Computed values

Crystal, Space group, Method, Remark, Energy of mixing from AlSb and AlAs in the F-43m structure [meV/atom]
Al4SbAs3, P-43m, LDA, doubtful: it includes the strain energy of another functional's geometry, 27.55
Al2SbAs, P-4m2, B3PW91, doubtful: it includes the strain energy of another functional's geometry, 39.38